Calculated properties

With r2SCAN+rVV10, we obtain for MgSn3As2Br2 (space group P-3m1) a heat of formation of -0.66 eV per atom. Calculations on Mg5B4 (space group Immm) with r²SCAN yield a heat of formation of -0.02 eV per atom. Calculations on Ti2Ga2N (space group P-6m2) with r²SCAN yield a heat of formation of -1.01 eV per atom. Calculations on Ni3Ga2Sb4 (space group P21/m) with r2SCAN+rVV10 yield a heat of formation of -0.24 eV per atom. Calculations on AlSbO3 (space group R-3) with r2SCAN+rVV10 yield a heat of formation of -2.41 eV per atom. Calculations on PNO5 (space group Cc, No. 9) with HSE06+D3 yield a heat of formation of -1.06 eV per atom. With r²SCAN, we obtain for LuSc2V3Ge3 (space group Immm) a heat of formation of -0.69 eV per atom. With r²SCAN, we obtain for Y5ScFe12Os6B12 (space group R-3m, No. 166) a heat of formation of -0.33 eV per atom. With r2SCAN+rVV10, we obtain for Sn3O2 (space group P2) a heat of formation of -1.13 eV per atom. Calculations on AlCr2TiN4 (space group P3m1, No. 156) with r²SCAN yield a heat of formation of -1.22 eV per atom. With r²SCAN, we obtain for Pd2AuGaO5 (space group P21/m, No. 11) a heat of formation of -0.86 eV per atom. With r2SCANh, we obtain for Ga3Al5O12 (space group P-1, No. 2) (spin polarisation off) a heat of formation of -2.86 eV per atom.